Calculated properties

the gas-phase reaction InEt2(hmds) → InHEt(hmds) + C2H4, hmds: bis(trimethylsilyl)amido by r2SCAN-D4//PBE0-D3(BJ) (remark: not checked against measurements) → enthalpy of reaction at 298 K 111.6 kJ mol⁻¹
the gas-phase reaction HfCpCl3 + B(OH)(OSiH3)2 → Hf(OB(OSiH3)2)Cl3 + CpH, second reactant: a molecular model of boron's hydroxyl; surface modeled: silica by PBE0-D3(BJ)//ωB97X-D3(BJ) (remark: not checked against measurements) → ΔH_rxn at 298 K 31.5 kJ mol⁻¹
gas-phase reaction Ru(CH2CHCH2)2(cod) → RuH(CH2CHCH2)(cod) + CH2CCH2, cod: 1,5-cyclooctadiene by CCSD(T)//PBE0-D3(BJ) (remark: not checked against measurements) → enthalpy of reaction at 298 K 243.8 kJ mol⁻¹
gas-phase reaction TeH(NiPr2) → Te + HNiPr2 by CCSD(T)//PBE0-D3(BJ) (remark: not checked against measurements; spin-orbit coupling is treated only roughly) → enthalpy of reaction at 298 K 45.6 kJ mol⁻¹
exchange reaction AlCl3(g) + AlI3(g) → AlCl2I(g) + AlClI2(g) by r2SCAN-D4//ωB97X-D3(BJ) (remark: not checked against measurements) → ΔH_rxn at 298 K 1.8 kJ mol⁻¹
gas-phase reaction Al(EtCp)I2 → AlHI2 + cyclo[C(CHCH3)CHCHCHCH] by RPBE//PBE0-D3(BJ) (remark: not checked against measurements) → enthalpy of reaction at 298 K 122.5 kJ mol⁻¹
gas-phase reaction CF2CCHC(CF2)OH → CF2CCHC(CF2)O + H by r2SCAN-D4//PBE0-D3(BJ) → enthalpy of reaction at 298 K 320.9 kJ mol⁻¹
gas-phase reaction Co(acac)2 + H2O → Co(OH)(acac) + Hacac, acac: acetylacetonato by r2SCAN-D4//PBE0-D3(BJ) (remark: not checked against measurements) → enthalpy of reaction at 298 K 114.5 kJ mol⁻¹
the gas-phase reaction SnMe3(NiPr2) → SnHMe3 + iPrN=CMe2 by ωB97M(2)//PBE0-D3(BJ) (remark: not checked against measurements) → enthalpy of reaction at 298 K 65.4 kJ mol⁻¹
gas-phase reaction Ir(Me-amd)(chd) + NH3 → Ir(NH2)(chd) + HMe-amd, Me-amd: N,N'-dimethylacetamidinato, chd: 1,3-cyclohexadiene by r2SCAN-D4//PBE0-D3(BJ) (remark: not checked against measurements) → enthalpy of reaction at 298 K 77.8 kJ mol⁻¹
gas-phase reaction CH3NC(CH3)NCH2 → CH3CNCH3 + CH2N by PBE0-D3(BJ) (remark: not checked against measurements) → enthalpy of reaction at 298 K 306.3 kJ mol⁻¹, ΔrS at 298 K, 1 bar 177 J/(mol K)
gas-phase reaction RhCp(chd) + NH3 → Rh(NH2)(chd) + CpH, chd: 1,3-cyclohexadiene by ωB97M(2)//PBE0-D3(BJ) (remark: not checked against measurements) → enthalpy of reaction at 298 K 222.9 kJ mol⁻¹
gas-phase reaction RuCl4 + CH3OH → Ru(CH3O)Cl3 + HCl by ωB97M-V//ωB97X-D3(BJ) (remark: this method missed its lab check on transition metals' reaction enthalpies; a ground state's spin is unsure) → ΔH_rxn at 298 K 17.3 kJ mol⁻¹, molar Gibbs energy change on reaction at 100 °C and a pressure of 1 bar 17.7 kJ mol⁻¹, molar Gibbs energy change on reaction at 200 °C and a pressure of 1 bar 18.1 kJ mol⁻¹, molar Gibbs energy change on reaction at 300 °C and a pressure of 1 bar 18.4 kJ mol⁻¹, molar Gibbs energy change on reaction at 400 °C and a pressure of 1 bar 18.7 kJ mol⁻¹
gas-phase reaction Al(CH3)ClF → Al(CH3)Cl + F by ωB97M(2)//PBE0-D3(BJ) (remark: not checked against measurements) → enthalpy of reaction at 298 K 653.2 kJ mol⁻¹
the gas-phase reaction ScCp2Cl → ScCp2 + Cl by ωB97M(2)//PBE0-D3(BJ) (remark: not checked against measurements) → enthalpy of reaction at 298 K 496.1 kJ mol⁻¹
gas-phase reaction WCl5 + cyclo[CH2SiH2CH2SiH2] → W(CH2SiH2CH2SiH2Cl)Cl4, second reactant: a molecular model of a carbosilane ring of two Si; surface modeled: a low-k organosilicate by PBE0-D3(BJ)//ωB97X-D3(BJ) (remark: not checked against measurements; strong spin-orbit coupling is left out) → ΔH_rxn at 298 K -113.2 kJ mol⁻¹
the gas-phase reaction cyclo[C(CHCH3)CHCHCHCH] → cyclo[C(CHCH2)CHCHCHCH] + H by RPBE//PBE0-D3(BJ) → enthalpy of reaction at 298 K 308.6 kJ mol⁻¹
the gas-phase reaction Y(hfac)3 + H2O → Y(OH)(hfac)2 + Hhfac, hfac: hexafluoroacetylacetonato by PBE0-D3(BJ) (remark: not checked against measurements) → enthalpy of reaction at 298 K 101.2 kJ mol⁻¹, molar reaction entropy Δ_rS_m at 298 K and 1 bar 55 J/(mol K)
the gas-phase reaction SiH2(NEt2)2 + HF → SiH2F(NEt2) + HNEt2 by ωB97M(2)//PBE0-D3(BJ) (remark: not checked against measurements) → enthalpy of reaction at 298 K -88.2 kJ mol⁻¹
gas-phase reaction BMe2(iBu) → BHMe2 + Me2C=CH2 by r2SCAN-D4//PBE0-D3(BJ) (remark: not checked against measurements) → enthalpy of reaction at 298 K 118.6 kJ mol⁻¹
the gas-phase reaction Al(N(CH3)2)2(EtCp) → Al(N(CH3)2)2 + EtCp by RPBE//PBE0-D3(BJ) (remark: not checked against measurements) → enthalpy of reaction at 298 K 218.0 kJ mol⁻¹
the gas-phase reaction Ti(NMe2)4 + NH3 → Ti(NH2)(NMe2)3 + HNMe2 by CCSD(T)//PBE0-D3(BJ) (remark: not checked against measurements) → enthalpy of reaction at 298 K 16.3 kJ mol⁻¹
the gas-phase reaction As(NiPr2)3 → As(NHiPr)(NiPr2)2 + propene by ωB97M-V//PBE0-D3(BJ) (remark: not checked against measurements) → enthalpy of reaction at 298 K 46.7 kJ mol⁻¹, ΔG_rxn at 298 K and 1 bar -16 kJ mol⁻¹, ΔG_rxn at 500 K and 1 bar -59 kJ mol⁻¹, ΔG_rxn at 700 K and 1 bar -100 kJ mol⁻¹
the gas-phase insertion CuI + SiH2 → Cu(SiH2I) by ωB97M-V//ωB97X-D3(BJ) (remark: this method missed its lab check on transition metals' reaction enthalpies) → ΔH_rxn at 298 K -199.1 kJ mol⁻¹, molar Gibbs energy change on reaction at 100 °C and a pressure of 1 bar -147.7 kJ mol⁻¹, molar Gibbs energy change on reaction at 200 °C and a pressure of 1 bar -133.6 kJ mol⁻¹, molar Gibbs energy change on reaction at 300 °C and a pressure of 1 bar -119.5 kJ mol⁻¹, molar Gibbs energy change on reaction at 400 °C and a pressure of 1 bar -105.6 kJ mol⁻¹